Calculated properties

Q: What does r²SCAN give for SnCs₂SbAs (C2/m)?
A: The ρ_calc is 4.37 g/cm^3, the energy relative to the most stable decomposition products is 1 meV/atom and the E_coh is 2.56 eV/atom.